formula  case  theory  remark  result
a-TiO2 (4.1 OH/nm²)  HfI4 adsorbed, in-plane cell area 1.46 nm²  transition-state theory on rev-vdW-DF2//r²SCAN+rVV10  not checked against measurements; one patch of a glass that a learned potential made  Arrhenius activation energy of molecular desorption (250 °C) 1.72 eV; log10 of the rate constant of molecular desorption in s⁻¹ (150 °C) -1.9; log10 of the rate constant of molecular desorption in s⁻¹ (250 °C) 2.0; log10 of the rate constant of molecular desorption in s⁻¹ (350 °C) 4.7; log10 of the rate constant of molecular desorption in s⁻¹ (450 °C) 6.6
bare Ge(100), with buckled dimers (p(2×2))  SiH2Cl2 adsorbed, 1.28 nm² cell  transition-state theory on optB88-vdW//r²SCAN+rVV10  not checked against measurements  Arrhenius activation energy of molecular desorption (250 °C) 0.39 eV; log10 of the rate constant of molecular desorption in s⁻¹ (150 °C) 11.3; log10 of the rate constant of molecular desorption in s⁻¹ (250 °C) 12.2; log10 of the rate constant of molecular desorption in s⁻¹ (350 °C) 12.8
a-Al2O3 (7.2 OH/nm²)  Mo(CO)6 adsorbed on a full inhibitor layer of (dimethylamino)dimethyl(octyl)silane (bound by SiMe2(nOct)(NMe2) + H* → SiC10H23* + C2H7N; 2.7 per nm²), less one molecule per cell,, in-plane cell area 1.11 nm²  transition-state theory on r²SCAN+rVV10  not checked against measurements; one patch of a glass that a learned potential made; the slab has a lower form; with estimated vibrations  Arrhenius activation energy of molecular desorption (250 °C) 0.46 eV; log10 of the prefactor of molecular desorption in s⁻¹ (250 °C) 16.4; log10 of the rate constant of molecular desorption in s⁻¹ (150 °C) 11.0; log10 of the rate constant of molecular desorption in s⁻¹ (250 °C) 12.0; log10 of the rate constant of molecular desorption in s⁻¹ (350 °C) 12.7
a-Si3N4 slab terminated by NH2 (4.3 nm⁻²) and NH (4.3 nm⁻²)  bis(ethylcyclopentadienyl)ruthenium adsorbed on a full inhibitor layer of butanoic acid (bound by nPrCOOH + NH2* → C4H7O2* + NH3; 4.3 per nm²), in-plane cell area 1.16 nm²  transition-state theory on rev-vdW-DF2//r²SCAN+rVV10  not checked against measurements; one patch of a glass that a learned potential made; the slab has a lower form; with estimated vibrations  Arrhenius activation energy of molecular desorption (250 °C) 0.63 eV; log10 of the rate constant of molecular desorption in s⁻¹ (150 °C) 10.7; log10 of the rate constant of molecular desorption in s⁻¹ (250 °C) 12.2
clean Ru(0001)  bis(cyclopentadienyl)ruthenium adsorbed on a full inhibitor layer of pyridine (bound by pyridine → pyridine*; 2.5 per nm²), in-plane cell area 1.57 nm²  transition-state theory on r²SCAN+rVV10  not checked against measurements; with estimated vibrations  Arrhenius activation energy of molecular desorption (250 °C) 0.69 eV; log10 of the prefactor of molecular desorption in s⁻¹ (250 °C) 16.3; log10 of the rate constant of molecular desorption in s⁻¹ (150 °C) 8.0; log10 of the rate constant of molecular desorption in s⁻¹ (250 °C) 9.6; log10 of the rate constant of molecular desorption in s⁻¹ (350 °C) 10.7
a-SiO2 (4.1 OH/nm²)  MoO2Cl2 adsorbed on a full inhibitor layer of 1,3-diisopropylimidazol-2-ylidene (bound by IiPr + H* → C9H17N2*; 0.7 per nm²), in-plane cell area 1.45 nm²  transition-state theory on optB88-vdW//r²SCAN+rVV10  not checked against measurements; one patch of a glass that a learned potential made; the slab has a lower form; with estimated vibrations  Arrhenius activation energy of molecular desorption (400 °C) 1.37 eV; log10 of the rate constant of molecular desorption in s⁻¹ (250 °C) 4.1; log10 of the rate constant of molecular desorption in s⁻¹ (400 °C) 7.1; log10 of the rate constant of molecular desorption in s⁻¹ (550 °C) 8.9
clean Mo(110)  TaCl5 adsorbed on a full inhibitor layer of (dimethylamino)trimethylsilane (bound by SiMe3(NMe2) → SiC5H14N* + ½ H2; 2.0 per nm²), in-plane cell area 1.54 nm²  transition-state theory on rev-vdW-DF2//r²SCAN+rVV10  not checked against measurements; with estimated vibrations  Arrhenius activation energy of molecular desorption (400 °C) 0.66 eV; log10 of the rate constant of molecular desorption in s⁻¹ (250 °C) 11.2; log10 of the rate constant of molecular desorption in s⁻¹ (400 °C) 12.7
monoclinic ZrO2(-111), hydroxylated (4.5 bridging OH per nm²)  MoCl5 adsorbed, in-plane cell area 1.33 nm²  transition-state theory on rev-vdW-DF2//r²SCAN+rVV10  not checked against measurements; includes a rearrangement of the surface  Arrhenius activation energy of molecular desorption (250 °C) 2.69 eV; log10 of the rate constant of molecular desorption in s⁻¹ (150 °C) -14.2; log10 of the rate constant of molecular desorption in s⁻¹ (250 °C) -8.0; log10 of the rate constant of molecular desorption in s⁻¹ (350 °C) -3.9; log10 of the rate constant of molecular desorption in s⁻¹ (450 °C) -0.9
bare TiN(100)  MoOCl4 adsorbed on a full inhibitor layer of bis(dimethylamino)dimethylsilane (bound by SiMe2(NMe2)2 → SiC4H12N* + C2H6N*; 1.1 per nm²), less one molecule per cell,, 1.78 nm² cell  transition-state theory on optB88-vdW//r²SCAN+rVV10  not checked against measurements; its electronic state is in doubt; with estimated vibrations  Arrhenius activation energy of molecular desorption (400 °C) 5.70 eV; log10 of the rate constant of molecular desorption in s⁻¹ (250 °C) -36.0; log10 of the rate constant of molecular desorption in s⁻¹ (400 °C) -23.8; log10 of the rate constant of molecular desorption in s⁻¹ (550 °C) -16.0
clean W(110)  pentakis(dimethylamido)tantalum adsorbed on a full inhibitor layer of butanethiol (bound by BuSH → C4H9* + S* + ½ H2; 2.7 per nm²), less one molecule per cell,, in-plane cell area 1.48 nm²  transition-state theory on optB88-vdW//r²SCAN+rVV10  not checked against measurements; the inhibitors move aside, over an unknown barrier; with estimated vibrations  Arrhenius activation energy of molecular desorption (250 °C) 1.34 eV; log10 of the rate constant of molecular desorption in s⁻¹ (150 °C) 3.7; log10 of the rate constant of molecular desorption in s⁻¹ (250 °C) 6.8; log10 of the rate constant of molecular desorption in s⁻¹ (350 °C) 8.8
bare Cu(111)  bis(cyclopentadienyl)ruthenium adsorbed on a full inhibitor layer of aniline (bound by aniline → C6H6N* + ½ H2; 5.4 per nm²), less one molecule per cell,, 1.48 nm² cell  transition-state theory on r²SCAN+rVV10  not checked against measurements; with estimated vibrations  Arrhenius activation energy of molecular desorption (250 °C) 0.49 eV; log10 of the prefactor of molecular desorption in s⁻¹ (250 °C) 16.3; log10 of the rate constant of molecular desorption in s⁻¹ (150 °C) 10.4; log10 of the rate constant of molecular desorption in s⁻¹ (250 °C) 11.6; log10 of the rate constant of molecular desorption in s⁻¹ (350 °C) 12.3
Cu2O(100) with 5.6 bridging OH per nm² (a model of copper's native oxide)  MoCl5 adsorbed on a full inhibitor layer of ethanol (bound by EtOH + OH* → C2H5O* + H2O; 5.6 per nm²), 1.43 nm² cell  transition-state theory on rev-vdW-DF2//r²SCAN+rVV10  not checked against measurements; the adsorbed precursor is ionized, so this holds only at about one per cell; with estimated vibrations  Arrhenius activation energy of molecular desorption (400 °C) 0.70 eV; log10 of the rate constant of molecular desorption in s⁻¹ (250 °C) 9.7; log10 of the rate constant of molecular desorption in s⁻¹ (400 °C) 11.3; log10 of the rate constant of molecular desorption in s⁻¹ (550 °C) 12.2